Q: What does r2SCAN+U give for MgFe$_3$Ge$_2$O$_8$ (#166)?
A: The ρ is 5.23 g/cm³ and the energy above the convex hull of competing phases is -3 meV atom⁻¹.

Q: What does r2SCAN+U give for MnV$_2$O$_7$ (manganese vanadium oxide) (#15)?
A: The ρ is 4.47 g/cm³ and the energy above the convex hull of competing phases is 87 meV atom⁻¹.

Task: estimate the DFT-PBEsol result for La$_2$BiTaO$_7$ (lanthanum bismuth tantalum oxide) (#20).
Answer: ρ 7.79 g/cm³ and energy above the convex hull of competing phases 15 meV atom⁻¹

Task: estimate the DFT-r2SCAN result for Os$_2$AlSi (osmium aluminum silicide) (#225).
Answer: ρ 13.99 g/cm³, energy above the convex hull of competing phases 21 meV atom⁻¹, cohesive energy of the solid 6.56 eV atom⁻¹ and DOS at the Fermi level 0.44 per eV per atom

Q: What does r2SCAN+rVV10 give for Ac$_2$MgIr intermetallic (#225)?
A: The ρ is 9.85 g/cm³, the energy above the convex hull of competing phases is 290 meV atom⁻¹, the cohesive energy of the solid is 4.46 eV atom⁻¹ and the DOS at the Fermi level is 0.58 per eV per atom.

Task: estimate the DFT-r2SCAN result for LiY$_6$Mg$_{22}$ intermetallic (#160).
Answer: ρ 2.49 g/cm³, energy above the convex hull of competing phases 19 meV atom⁻¹, cohesive energy of the solid 2.27 eV atom⁻¹ and DOS at the Fermi level 0.60 per eV per atom

Task: estimate the DFT-r2SCAN result for La$_2$Y$_{68}$Hf$_3$Mo$_{11}$O$_{144}$ (#2).
Answer: ρ 5.50 g/cm³ and energy above the convex hull of competing phases 7 meV atom⁻¹

Task: estimate the DFT-r2SCAN result for NiGeS (#29).
Answer: ρ 6.11 g/cm³, energy above the convex hull of competing phases 11 meV atom⁻¹ and cohesive energy of the solid 4.24 eV atom⁻¹

Q: What does r2SCAN+rVV10 give for K$_2$TaNbO$_4$ (potassium tantalum niobium oxide) (#51)?
A: The ρ is 6.93 g/cm³, the energy above the convex hull of competing phases is 93 meV atom⁻¹ and the cohesive energy of the solid is 5.93 eV atom⁻¹.

Q: What does r2SCAN+U give for Mg$_9$Mo$_3$O$_{16}$ (magnesium molybdenum oxide) (#3)?
A: The ρ is 4.06 g/cm³ and the energy above the convex hull of competing phases is 54 meV atom⁻¹.

Task: estimate the DFT-r2SCAN result for Sc$_2$Zr$_3$Pb$_2$B$_8$ (scandium zirconium lead boride) (#187).
Answer: ρ 7.18 g/cm³, cohesive energy of the solid 6.19 eV atom⁻¹ and DOS at the Fermi level 0.236 per eV per atom

Task: estimate the r2SCAN+rVV10 result for Sr3In2O5Cl2 (Cmc21).
Answer: ρ 5.18 g/cm³, energy above the convex hull of competing phases 36 meV atom⁻¹ and cohesive energy of the solid 4.90 eV atom⁻¹

Task: estimate the DFT (LDA) result for Sc$_4$NbGe$_3$ (scandium niobium germanide) (#140).
Answer: ρ 5.69 g/cm³, energy above the convex hull of competing phases 20 meV atom⁻¹ and DOS at the Fermi level 0.80 per eV per atom

Q: What does DFT-r2SCAN give for Ni4Zn3Pb (P4/nmm)?
A: The ρ is 9.39 g/cm³, the energy above the convex hull of competing phases is 75 meV atom⁻¹, the cohesive energy of the solid is 3.35 eV atom⁻¹ and the DOS at the Fermi level is 0.43 per eV per atom.

Task: estimate the DFT-r2SCAN result for Mg$_3$BeTe$_4$ (magnesium beryllium telluride) (#121).
Answer: ρ 4.01 g/cm³, energy above the convex hull of competing phases 30 meV atom⁻¹ and cohesive energy of the solid 3.13 eV atom⁻¹

Task: estimate the DFT-r2SCAN result for Na6WSiS8 (I-4).
Answer: ρ 2.80 g/cm³, energy above the convex hull of competing phases 13 meV atom⁻¹ and cohesive energy of the solid 3.81 eV atom⁻¹

Task: estimate the DFT-r2SCAN result for Bi$_2$Si$_4$O$_{11}$ (#13).
Answer: ρ 4.32 g/cm³, energy above the convex hull of competing phases 97 meV atom⁻¹ and cohesive energy of the solid 5.66 eV atom⁻¹

Task: estimate the DFT-r2SCAN result for SrZnO$_2$ (strontium zinc oxide) (#123).
Answer: ρ 5.58 g/cm³, energy above the convex hull of competing phases 164 meV atom⁻¹ and cohesive energy of the solid 4.40 eV atom⁻¹

Q: What does DFT-r2SCAN give for CaSb (calcium antimonide) (#194)?
A: The ρ is 4.14 g/cm³, the energy above the convex hull of competing phases is -19 meV atom⁻¹, the cohesive energy of the solid is 3.40 eV atom⁻¹ and the DOS at the Fermi level is 0.26 per eV per atom.

Task: estimate the r2SCAN+rVV10 result for Sr$_3$Pu$_2$O$_7$ (strontium plutonium oxide) (#36).
Answer: ρ 7.35 g/cm³, energy above the convex hull of competing phases 50 meV atom⁻¹ and cohesive energy of the solid 6.07 eV atom⁻¹

Task: estimate the DFT-r2SCAN result for Fe$_2$AlGe (iron aluminum germanide) (#225).
Answer: ρ 7.49 g/cm³, energy above the convex hull of competing phases 198 meV atom⁻¹, cohesive energy of the solid 4.17 eV atom⁻¹ and DOS at the Fermi level 0.57 per eV per atom

Q: What does DFT-r2SCAN give for forsterite (Mg2SiO4) (Pnma)?
A: The ρ is 3.25 g/cm³, the energy above the convex hull of competing phases is -27 meV atom⁻¹ and the cohesive energy of the solid is 5.85 eV atom⁻¹.
Experiment gives it a density of 3.217 g/cm³ (olivine).

Task: estimate the DFT-r2SCAN result for Ca$_2$PdAu intermetallic (#123).
Answer: ρ 7.07 g/cm³, energy above the convex hull of competing phases 35 meV atom⁻¹, cohesive energy of the solid 3.67 eV atom⁻¹ and DOS at the Fermi level 0.42 per eV per atom

Q: What does DFT-PBEsol give for Pr$_5$Pt$_2$Bi intermetallic (#140)?
A: The ρ is 9.59 g/cm³ and the DOS at the Fermi level is 0.96 per eV per atom.

Q: What does DFT-HSE06 give for Tm2(CN2)3 (R-3c)?
A: The ρ is 4.45 g/cm³ and the energy above the convex hull of competing phases is -149 meV atom⁻¹.

Task: estimate the DFT-r2SCAN result for TlPbSbO$_6$ (#149).
Answer: ρ 8.66 g/cm³, energy above the convex hull of competing phases 56 meV atom⁻¹, cohesive energy of the solid 3.82 eV atom⁻¹ and DOS at the Fermi level 0.01 per eV per atom

Task: estimate the DFT-r2SCAN result for ScPdSn intermetallic (#216).
Answer: ρ 6.94 g/cm³, cohesive energy of the solid 4.66 eV atom⁻¹ and DOS at the Fermi level 0.911 per eV per atom

Task: estimate the DFT-r2SCAN result for LiRuAl$_2$ intermetallic (#225).
Answer: ρ 5.01 g/cm³, energy above the convex hull of competing phases 63 meV atom⁻¹, cohesive energy of the solid 4.28 eV atom⁻¹ and DOS at the Fermi level 0.36 per eV per atom

Q: What does DFT-r2SCAN give for Li$_4$CaMg$_2$Si$_2$N$_6$ (#12)?
A: The ρ is 2.82 g/cm³, the energy above the convex hull of competing phases is 53 meV atom⁻¹ and the cohesive energy of the solid is 4.37 eV atom⁻¹.

Q: What does r2SCAN+rVV10 give for Gd$_2$IrTe (gadolinium iridium telluride) (#62)?
A: The ρ is 10.16 g/cm³, the cohesive energy of the solid is 5.87 eV atom⁻¹ and the DOS at the Fermi level is 0.20 per eV per atom.

Q: What does DFT-r2SCAN give for YThC$_2$As (#63)?
A: The ρ is 7.27 g/cm³, the energy above the convex hull of competing phases is 173 meV atom⁻¹, the cohesive energy of the solid is 6.42 eV atom⁻¹ and the DOS at the Fermi level is 0.51 per eV per atom.

Q: What does DFT-r2SCAN give for Mg$_9$In$_{14}$GeS$_{32}$ (#35)?
A: The ρ is 3.90 g/cm³, the energy above the convex hull of competing phases is 27 meV atom⁻¹ and the cohesive energy of the solid is 3.67 eV atom⁻¹.